Calculated properties

1. LaScTa2O8 (P2): SevenNet-l3i5+D3(BJ) (machine-learned potential) E_f -3.22 eV/atom
2. FeNiB (Fmmm), ε_biax = -1.5% in the (100) plane, all other strains zero: DFT-PBEsol average nearest-neighbor distance ⟨dNN⟩ 2.092 Å, minimum distance from Ni to its nearest neighbors 2.086 Å, maximum distance from Ni to its first-shell neighbors 2.086 Å
3. WMo3Ir2Pt2 (Pmm2), under uniaxial strain of +1.2% in the [010] direction: RPBE calculated band gap Eg 0.00 eV
4. VWC2 (P-6m2): DFT-r2SCAN cell volume per atom 11.4 Å³ per atom